Computed values

S-doped Σ5 (001) twist grain boundary of bcc Mo, areal solute density 1.01 atoms/nm²
functional: DFT (r2SCAN)
remark: this method missed its lab check
segregation energy from its most stable site in bulk Mo (negative if bound) (most stable site): -2.68 eV